At the RPA@r²SCAN level, ZrS (P63/mmc) shows a heat of formation of -1.82 eV atom⁻¹.
According to TASK, YSi3 (Cmcm) has an average DOS within approximately ±0.4 eV of the Fermi level of 0.295 states/eV per atom.
At the WC level, Ag3Sn (Imm2) shows an average DOS within approximately ±0.4 eV of the Fermi level of 0.278 states/eV per atom.
According to HSE, ZnSnTe2 (P-3m1) ((3+3) SL) has a computed E_gap of 0.00 eV.
According to MACE-MPA-0 (machine-learned potential), SrCaNb2O6 (P4/mmm) ((2+2) SL) has a heat of formation of -2.86 eV atom⁻¹.
At the PET-OMAD-S (machine-learned potential) level, Ca4Pt4ZnCd (Pmmm) ((1+1) SL) shows a heat of formation of -0.80 eV atom⁻¹.
According to SevenNet-l3i5 (machine-learned potential), NbNi (P4/mmm) (remark: doubtful: it relaxed to a cell whose proportions differ from the given one's by over 8%) has a polycrystalline shear modulus in the Voigt-Reuss-Hill approximation of 50.76 GPa, a polycrystalline Young's modulus (Hill) of 142.0 GPa, a stiffness matrix element C11 of 283.8 GPa, a stiffness matrix element C12 of 172.3 GPa, a stiffness matrix element C13 of 218.1 GPa and a stiffness matrix element C33 of 370.8 GPa. Experimentally, NbNi (amorphous) has a Young's modulus of 132 GPa (298 K).
According to GGA-PBEsol, Ag2ScInS4 (P2221) (2 + 2 superlattice) has a hole effective mass (harmonic mean over directions) of 1.793 m0.
At the PET-OMAD-S+D3(BJ) (machine-learned potential) level, Mg2SnSiN4 (Pm) ((2+2) SL) shows a polycrystalline shear modulus in the Voigt-Reuss-Hill approximation of 68.03 GPa, a polycrystalline Young's modulus (Hill) of 177.4 GPa, a VRH Poisson's ratio of 0.304, a longitudinal wave velocity of the polycrystalline aggregate of 7.471 km s⁻¹, a speed of sound (shear waves, polycrystal) of 3.967 km s⁻¹ and a θD^el of 575.3 K.
At the GGA-PBEsol level, Fe2Ga (P-3m1) shows a D_calc of 8.470 g/cm3, a mean NN distance of 2.444 Å, a unit-cell parameter a of 4.018 Å, a cell length c of 2.544 Å and an average distance between Ga and its 14 nearest neighbours of 2.645 Å.
At the r²SCAN+rVV10 level, WMoAs2Br2 (P3m1) shows an average volume per atom of 20.6 Å³ per atom.
At the PET-OMat-S (machine-learned potential) level, In4SbAs2P (Cm) ((1+1) SL) shows a polycrystalline shear modulus in the Voigt-Reuss-Hill approximation of 23.30 GPa, a polycrystalline Young's modulus (Hill) of 59.87 GPa, a Γ-point frequency of the computational cell's topmost phonon branch of 274.2 1/cm, a VRH Poisson's ratio of 0.285, an empirical-model Hv of 3.518 GPa and a longitudinal wave velocity of the polycrystalline aggregate of 3.868 km s⁻¹.
According to TASK, Sr4CaCdN2Bi2 (P4/mmm) ((1+1) SL) has a hole effective mass (harmonic mean over directions) of 0.226 m0.
At the r²SCAN level, AgInS2 (R3m) shows a D_calc of 4.795 g/cm3, a mean NN distance of 2.459 Å, a unit-cell parameter a of 4.146 Å, a cell length c of 20.02 Å and an average distance between S and its 4 nearest neighbours of 2.532 Å. Experiment gives AgInS2 (chalcopyrite, I-42d) a density of 5 g/cm³ (low-temperature form).
At the GGA-PBEsol level, TiCoPdIn (P4/nmm) shows an average DOS within approximately ±0.4 eV of the Fermi level of 0.685 states/eV per atom, a near-EF spin polarization of 15.47 % and a largest on-site spin moment of 0.571 μ_B.
According to r²SCAN, HfBiSb (P4/nmm) (1 + 1 superlattice) has a compression modulus of 84 GPa.